DFT results

## PtIr5W6 (space group Pmm2), at p = 10 GPa
DFT-r2SCAN results
first-shell Ir bond distance (max.): 2.790 angstrom
dilatation ΔV/V: -2.636 %

## NiIrGe2 (space group Pmn21), ε_biax = +3% in the (001) plane
DFT-PBE results
first-shell Ir bond distance (max.): 2.984 angstrom
strain along the (001) plane normal: -3.441 %

## AuNi2Ir (space group Pmmm), at p = 1.5 GPa
DFT-PBE results
first-shell Ir bond distance (max.): 2.783 angstrom
dilatation ΔV/V: -0.755 %

## IrPt3Ge2Si2 (space group Pm), ε_biax = +3% in the (010) plane
DFT-PBEsol results
first-shell Ir bond distance (max.): 3.084 angstrom
strain along the (010) plane normal: -3.696 %

## PtIrW2 (space group Pmm2), +1% uniaxial strain parallel to [010]
DFT-r2SCAN results
first-shell Ir bond distance (max.): 2.815 angstrom
average strain perpendicular to the loading direction: -0.241 %

## Ni2PtIrSi4 (space group Pm), -0.5% uniaxial strain parallel to [001]
DFT-r2SCAN results
first-shell Ir bond distance (max.): 2.834 angstrom
average strain perpendicular to the loading direction: 0.150 %

## TaMoIrCo5 (space group Amm2), +2% biaxial strain in the (001) plane
DFT-PBE results
first-shell Ir bond distance (max.): 2.700 angstrom
strain along the (001) plane normal: -1.389 %

## Ir3TaO8 (space group Cmmm), -0.75% uniaxial strain parallel to [001]
DFT-PBE results
first-shell Ir bond distance (max.): 2.080 angstrom
average strain perpendicular to the loading direction: 0.298 %

## AgPt2IrMo4 (space group Pmm2)
DFT-r2SCAN results
first-shell Ir bond distance (max.): 2.792 angstrom

## Ga3Ir2La2Sb3 (space group Cm), ε_biax = +2% in the (001) plane
DFT-PBE results
first-shell Ir bond distance (max.): 2.626 angstrom
strain along the (001) plane normal: -1.950 %

## TiIrSi2 (space group P21/m), +1% biaxial strain in the (001) plane
DFT-r2SCAN results
first-shell Ir bond distance (max.): 2.604 angstrom
strain along the (001) plane normal: -1.109 %